* SiO2 on Si0.75Ge0.25(001) pseudomorphic to Si, Si dangling bond (backed by two Si and one Ge, a centre of the Pb family) near the interface, 0.9 Å into the Si0.75Ge0.25 from interface 1, total charge 0, reaction: Si-H + HF → Si-F + H2: HSE06 (remark: one path at one site in one model; the products have a lower arrangement; not checked against measurements) FS energy vs. lone neutral passivated center and HF(g) -0.50 eV